α-cristobalite SiO2(101) with 4.9 single silanols per nm², band of the Si-O stretch of OH bonded to Hf and Si (mixed with the torsion of OH bonded to Si; 2 modes per cell) at the reacting site before the step Hf-O-H* + SiH3(NiPr2) → Hf-O-SiH3* + HNiPr2 (earlier: HfCl4 binds at O-H and loses Cl as HCl, then H2O replaces the grafted group's Cl with OH, releasing HCl (three times)), 1.6 nm² cell by PBEsol (remark: not checked against measurements) => infrared band strength per cell for out-of-plane polarisation 43 km/mol